Simulation summary

Task: estimate the HSE06 on r2SCAN geometries result for an O atom (bonded to 1 In and 3 Zn; 2.54 Å from the defect) at interstitial H (charge -1; as H on metal; nearest metals In at 1.9 Å, Zn at 2.0 Å, In at 2.2 Å, In at 3.2 Å and In at 3.2 Å) in amorphous oxide of In and Zn in the atomic ratio 1:2 (remark: such values missed their lab check; a learned potential made the glass; usually not the lowest form at this charge).
Answer: quadrupole coupling C_Q of ¹⁷O -3.01 MHz

Task: estimate the LAK on r2SCAN geometries result for an O atom (bonded to 2 In and 2 Ga; 3.26 Å from the defect) at an O vacancy holding one H (charge +1; as H on metal; the missing O was bonded to 1 In and 2 Ga; nearest metals Ga at 1.7 Å, In at 2.2 Å, Ga at 2.4 Å, In at 3.2 Å and Ga at 3.6 Å) in amorphous In-Ga oxide (In:Ga = 1:2) (remark: such values missed their lab check; a learned potential made the glass).
Answer: quadrupole coupling C_Q of ¹⁷O 3.02 MHz

Q: What does r²SCAN give for an O atom (bonded to 3 Ga; 4.00 Å from the defect) at interstitial H (charge -1; as a hydroxyl; nearest metals Ga at 2.3 Å, Ga at 2.4 Å, Ga at 2.6 Å, Zn at 2.7 Å and Ga at 3.1 Å) in amorphous oxide of Ga and Zn in the atomic ratio 5:1 (remark: such values missed their lab check; a learned potential made the glass; metals trap two of the electrons)?
A: The quadrupole coupling C_Q of ¹⁷O is 5.50 MHz and the field-gradient asymmetry η is 0.22.

Task: estimate the HSE06 on r2SCAN geometries result for an O atom (bonded to 1 In, 1 Ga and 2 Zn; 3.60 Å from the defect) at an O vacancy (charge +2; the missing O was bonded to 1 In, 1 Ga and 2 Zn; nearest metals Zn at 2.1 Å, Zn at 2.3 Å, In at 2.4 Å, Ga at 2.4 Å and Zn at 3.3 Å) in a-InGaZnO (In:Ga:Zn = 2:1:3) (remark: such values missed their lab check; a learned potential made the glass; the sign means little, as η is near 1).
Answer: quadrupole coupling C_Q of ¹⁷O 1.95 MHz

Task: estimate the HSE06 on r2SCAN geometries result for an O atom (bonded to 3 Ga; 3.17 Å from the defect) at an O vacancy holding two H (charge +2; as one H on metal and a hydroxyl; the missing O was bonded to 3 Ga; nearest metals Ga at 1.8 Å, Ga at 1.8 Å, Ga at 2.3 Å, Ga at 2.9 Å and Ga at 3.3 Å) in amorphous Ga2O3 (remark: such values missed their lab check; a learned potential made the glass).
Answer: quadrupole coupling C_Q of ¹⁷O 5.72 MHz

Q: What does r²SCAN give for an O atom (bonded to 4 Zn at 1.94 to 2.05 Å) in amorphous Ga-Zn oxide (Ga:Zn = 1:2) (defect-free, quenched sample 7) (remark: such values missed their lab check; a learned potential made the glass; the sign means little, as η is near 1)?
A: The quadrupole coupling C_Q of ¹⁷O is -2.98 MHz and the field-gradient asymmetry η is 0.90.

Q: What does r²SCAN give for an O atom (bonded to 1 Ga and 2 Zn at 1.84 to 1.96 Å) in amorphous Ga-Zn oxide (Ga:Zn = 2:1) (defect-free, quenched sample 5) (remark: such values missed their lab check; a learned potential made the glass)?
A: The quadrupole coupling C_Q of ¹⁷O is 3.61 MHz and the field-gradient asymmetry η is 0.52.

Q: What does r²SCAN give for an O atom (bonded to 4 In; 3.62 Å from the defect) at an O vacancy holding two H (charge +2; as one H on metal and a hydroxyl; the missing O was bonded to 1 In and 2 Zn; nearest metals Zn at 1.7 Å, In at 2.1 Å, Zn at 2.5 Å, In at 3.4 Å and In at 3.5 Å) in amorphous oxide of In and Zn in the atomic ratio 2:1 (remark: such values missed their lab check; a learned potential made the glass)?
A: The quadrupole coupling C_Q of ¹⁷O is 2.33 MHz and the field-gradient asymmetry η is 0.41.